## diffusion of the interstitial H along the Σ3 (111)[1-10] symmetric tilt grain boundary in fluorite NiSi2
RPBE results
remark: not checked against measurements
segregation energy of the defect from the NiSi2 lattice interior (negative = trapped at the boundary): -1.38 eV

## diffusion of the pair of substitutional Cl and a vacancy on Si sites along the coincidence interface of Si-terminated NiSi2(111) with Ti-terminated TiN(111), matched at 7:12 surface cells, rotated by 10.9°, TiN strained by -2.8% and -2.8%
RPBE results
remark: the same calculation in r2SCAN missed its lab check; an idealized interface
segregation energy of the defect from the NiSi2 lattice interior (negative = trapped at the boundary): -1.03 eV